Calculated properties

Compound & Space group & Theory & Result \\
\hline
Y3RuAl3Si2 & P-62m & DFT-r2SCAN & first-neighbor distance r(Ru–Al) 2.65 Å; first-neighbor distance r(Al–Si) 2.73 Å; first-neighbor distance r(Y–Ru) 2.90 Å \\
Cs$_8$I$_4$Cl$_3$F & R$\bar{3}$m & r2SCAN+rVV10 & first-neighbor distance r(Cs–F) 3.23 Å; first-neighbor distance r(Cs–Cl) 3.43 Å; first-neighbor distance r(Cs–I) 3.74 Å \\
Co$_4$BaGe$_6$ & I$\bar{4}$2m & DFT-r2SCAN & first-neighbor distance r(Co–Ge) 2.32 Å; first-neighbor distance r(Ba–Ge) 3.13 Å \\
La4CoSb2 & I4/mmm & r2SCAN+rVV10 & first-neighbor distance r(La–Co) 2.47 Å; first-neighbor distance r(La–Sb) 3.29 Å \\
Sc2Ni3Zn & P63/mmc & DFT-r2SCAN & Ni–Ni nearest-neighbor distance 2.44 Å; first-neighbor distance r(Ni–Zn) 2.44 Å; first-neighbor distance r(Sc–Ni) 2.80 Å \\
C$_3$H$_3$O$_2$Br & Cmc2$_1$ & r2SCAN+rVV10 & first-neighbor distance r(H–O) 1.01 Å; first-neighbor distance r(C–H) 1.09 Å; first-neighbor distance r(C–O) 1.24 Å; C–C nearest-neighbor distance 1.36 Å; first-neighbor distance r(C–Br) 1.88 Å \\
Hf3Cu4Sn4 & I-42m & DFT-r2SCAN & first-neighbor distance r(Cu–Sn) 2.61 Å; first-neighbor distance r(Hf–Cu) 2.62 Å \\
BeNa$_2$SiO$_4$ & P2$_1$/c & DFT-r2SCAN & first-neighbor distance r(Be–O) 1.60 Å; first-neighbor distance r(Si–O) 1.61 Å; first-neighbor distance r(Na–O) 2.30 Å \\
Ni$_8$Fe$_2$Nb & C2/m & DFT-r2SCAN & first-neighbor distance r(Fe–Ni) 2.45 Å; Ni–Ni nearest-neighbor distance 2.45 Å; first-neighbor distance r(Nb–Ni) 2.55 Å \\
SnBi$_2$S$_4$ & Pnma & r2SCAN+rVV10 & first-neighbor distance r(Sn–S) 2.65 Å; first-neighbor distance r(Bi–S) 2.69 Å \\
CuPdCa$_2$ & P2$_1$/m & DFT-r2SCAN & first-neighbor distance r(Pd–Cu) 2.56 Å; first-neighbor distance r(Ca–Cu) 3.01 Å \\
GaAu$_6$AgSr$_2$ & C2/m & DFT-r2SCAN & first-neighbor distance r(Au–Ga) 2.57 Å; first-neighbor distance r(Ag–Au) 2.75 Å; first-neighbor distance r(Sr–Au) 3.25 Å \\
Rh5Ga2As & Pbam & DFT-r2SCAN & first-neighbor distance r(Rh–As) 2.40 Å; first-neighbor distance r(Rh–Ga) 2.47 Å \\
Cd$_2$Cs$_3$Cl$_4$F$_3$ & Imm2 & r2SCAN+rVV10 & first-neighbor distance r(Cd–F) 2.24 Å; first-neighbor distance r(Cd–Cl) 2.60 Å; first-neighbor distance r(Cs–F) 3.20 Å; first-neighbor distance r(Cs–Cl) 3.31 Å \\
SnPb$_2$As$_2$S$_6$ & P$\bar{3}$ & r2SCAN+rVV10 & first-neighbor distance r(As–S) 2.26 Å; first-neighbor distance r(Sn–S) 2.87 Å; first-neighbor distance r(Pb–S) 3.00 Å \\
BeNaB$_3$O$_6$ & Pna2$_1$ & DFT-r2SCAN & first-neighbor distance r(B–O) 1.33 Å; first-neighbor distance r(Be–O) 1.59 Å; first-neighbor distance r(Na–O) 2.33 Å \\